the chalcopyrite silver aluminum ditelluride(102) surface (terminated by Te over Ag2Al2Te2) was studied in r²SCAN+rVV10, where its outer atoms move out from slab middle (Te) equals 0.46 Å.

the CuIn(10-10) surface in P6/mmm (terminated by half a layer of CuIn over In) was studied in DFT (r2SCAN), where its outer atoms move out from slab middle (In) equals 0.08 Å and its outer atoms move out from slab middle (Cu) equals -0.28 Å.

Within DFT (r2SCAN), the ZrRh3B(111) surface in Pm-3m (terminated by half a layer of B over ZrRh3) is found to have an outer atoms move out from slab middle (B) of -0.07 Å.

The (001) surface of Pr2Ti2O5S2 in I4/mmm (ending in S over Pr) was studied in DFT (r2SCAN), where its outer atoms move out from slab middle (S) equals 0.04 Å.

Within DFT (r2SCAN), the zinc(II) sulfate(110) surface in Cmcm (terminated by O over S and 2 O) is found to have an outer atoms move out from slab middle (O) of -0.03 Å.

the trigonal lanthanum scandium borate(01-12) surface (terminated by half a layer of O over ScB, half a layer of O and O) was studied in DFT (r2SCAN), where its outer atoms move out from slab middle (O) equals -0.32 Å.

the NASICON-type calcium titanium phosphate(0001) surface (terminated by Ti over 3 O) was studied in DFT (r2SCAN), where its outer atoms move out from slab middle (Ti) equals -1.66 Å.

Within r²SCAN+rVV10, the cadmium monosulfide(11-20) surface in P6_3mc (terminated by CdS over CdS) is found to have an outer atoms move out from slab middle (Cd) of -0.45 Å and an outer atoms move out from slab middle (S) of 0.16 Å.